According to r²SCAN+rVV10, R-3 CrCl3(0001) on P3121 BaZnO2(0001) has a work of separation of 0.359 J/m², a shortest distance across of 2.75 Å and an interface dipole of 0.371 eV.

According to r²SCAN with HSE06 band edges, a TiGe2/AlGaAs2(001) Schottky junction (remark: this method failed a lab check: a barrier's change between two contacts on one III–V crystal; this method failed a lab check: a barrier's change between two nitrides or other such compounds on Si or Ge) has an electron barrier of 0.813 eV and a hole barrier of 0.926 eV.

According to r²SCAN+rVV10, P63/mmc TaS2(0001) on Fm-3m CrN(100) has a shortest distance across of 2.44 Å and an interface dipole of 2.07 eV.

According to HSE06 with spin–orbit coupling, the GaAs0.5Sb0.5/In0.0625Ga0.9375As0.4375Sb0.5625 heterojunction, strained to In0.0625Ga0.9375As0.4375Sb0.5625 (001) has an electron barrier from the first layer into the second of -0.00814 eV, a hole barrier from the first layer into the second of -0.0143 eV, a theoretical first layer's gap of 0.638 eV and a theoretical second layer's gap of 0.615 eV.